Simulation summary

compound & symmetry & case & functional & remark & result \\
\hline
SrAl₄O₇ (strontium aluminum oxide) & C2/c, #15 & rubidium at the strontium position, 1/4 substitution & DD-RSH-CAM & - & calculated energy gap between occupied and unoccupied states 5.168 eV; net magnetic moment of the simulation cell (spin only) 1 μB; maximum spin magnetic moment on a single atom 0.750 μB \\
IrPd5 & P-6m2 & (11-20) surface, 4.1 Å film & vdW-DF3-opt2 & - & near-Fermi-level density of states (DOS, window half-width ≈ 0.2 eV) 1.928 states/eV per atom \\
chalcopyrite-type ZnSnSb₂ & - & silicon at the tin position, 1/8 substitution & PBEsol & - & ΔE_sub 0.43 eV \\
Ca2Ni12P7 & P-6 & Sr substituting for Ca (15-fold site), 1 in 4 & PBEsol & - & near-Fermi-level density of states (DOS, window half-width ≈ 0.4 eV) 0.551 states/eV per atom \\
Cu₂HgSnS₃Se & Cm, #8 & chlorine at the selenium position, 1/4 substitution & r2SCAN & - & ΔE_sub 0.18 eV \\
InGe₃ (indium germanide) & I4/mmm, #139 & - & PET-MAD-S 1.6 (machine-learned potential) & doubtful: the cell and its end members may not have kept one structure & ΔH_mix from the I4/mmm end members In and Ge 28.05 meV/atom \\
Mn₂Bi₃ intermetallic & R3̄c, #167 & (0001) facet, 8.7 Å slab & HSE12 & - & net spin moment 1.63 μ_B/atom \\
FrRbO4 & C2/m & F substituting for O (site 1 of 2), 1 in 16 & r2SCAN & - & near-Fermi-level density of states (DOS, window half-width ≈ 0.4 eV) 1.274 states/eV per atom \\
fluorite-type PtSn₂ & Fm3̄m, #225 & molybdenum at the tin position, 1/16 substitution & MACE-MPA-0 (machine-learned potential) & - & ΔE_sub 1.50 eV \\
Ga₅AlAs₃Sb₃ & Pm, #6 & germanium at the gallium position (site 3 of 5), 1/10 substitution & HSE06 & - & calculated max. energy gap near EF 0.363 eV; calculated energy gap between occupied and unoccupied states 0.000 eV \\
In5AlSb6 & P3m1 & S substituting for Sb (site 4 of 6), 1 in 18 & r2SCAN & - & calculated energy gap between occupied and unoccupied states 0.000 eV \\
MgSn₂As₂ (magnesium tin arsenide) & R3̄m, #166 & - & MACE-MPA-0 (machine-learned potential) & - & C44 22.07 GPa; ν_VRH 0.288; isotropic aggregate VP 3.472 km s⁻¹; transverse elastic wave velocity in the polycrystal 1.893 km s⁻¹; Debye temperature from elastic constants 216.2 K \\
Ca₃Ag₂Zn intermetallic & C2/m, #12 & lithium at the silver position, 1/8 substitution & PBEsol & - & ΔE_sub 0.51 eV \\
ZnIn₂S₄ (zinc indium sulfide) & - & mercury at the indium position (4-fold site) in a sheet, 1/8 substitution & PBEsol & doubtful: the moment doesn't fit the electron count, so bands are partly filled on this k-mesh & net magnetic moment of the simulation cell (spin only) 0.556 μB; maximum spin magnetic moment on a single atom 0.086 μB \\
EuIn₂Ir₄Ge₄ (europium indium iridium germanide) & I4̄2m, #121 & - & PBEsol & - & ΔEf -0.51 eV per atom \\
Cd₄Hg₃S₅Se₂ & Cm, #8 & arsenic at the sulfur position (site 4 of 5), 1/15 substitution & PET-OMat-S (machine-learned potential) & - & ΔE_sub 1.22 eV \\
LaHCl₂ & R3m, #160 & nanosheet, 2 monolayers & HISS+SOC & - & VBM depth below vacuum 8.88 eV \\
InAl₂As₃ (indium aluminum arsenide) & Cmc2₁, #36 & - & HSE06 & - & ΔEf -0.53 eV per atom \\
ordered PtS₀.₅Se₀.₇₅Te₀.₇₅ & Cm, #8 & nanosheet, 2 monolayers & rVV10 & - & cleavage energy Ecl 0.62 J/m2 \\
HfVSnS₆ (hafnium vanadium tin sulfide) & Cm, #8 & nanosheet, 1L nanosheet & rVV10 & - & cleavage energy Ecl 0.39 J/m2 \\
Hf₂As (hafnium arsenide) & P6̄2m, #189 & (101̄0) facet, 6.2 Å slab & HSE12 & doubtful: it includes the strain energy of another functional's geometry & surface formation energy 1.55 J/m2 \\
Zr₄FeAg intermetallic & P4/mcc, #124 & (110) facet, 9.2 Å slab & PET-OMat-S (machine-learned potential) & - & surface formation energy 1.08 J/m2 \\
ScAg₄ intermetallic & I4/m, #87 & (110) facet, 9.2 Å slab & PBEsol & - & surface formation energy 1.46 J/m2 \\
Sr₅Ag₃ intermetallic & Fmmm, #69 & barium at the strontium position (4-fold site), 1/20 substitution & HSE06 & - & near-Fermi-level density of states (DOS, window half-width ≈ 0.4 eV) 0.613 states/eV per atom \\